Task: estimate the HSE06 result for FrKMnF<sub>5</sub> (space group Pmmm) (+1.8% shear deformation between [001] and [100]) (remark: doubtful).
Answer: electron effective mass m* 8.30 m_0

Q: What does r²SCAN give for Hg<sub>2</sub>SnS<sub>2</sub>Te (space group P3m1)?
A: The average volume per atom is 24.3 Å3/atom.